diffusion of the O vacancy along the Σ13 (510)[001] symmetric tilt grain boundary in rock-salt MgO, defect charge 0
functional: DD-PBE0
remark: not checked against measurements; not relaxed in its magnetic state
defect formation energy at the boundary minus that of the same defect in bulk MgO: -0.67 eV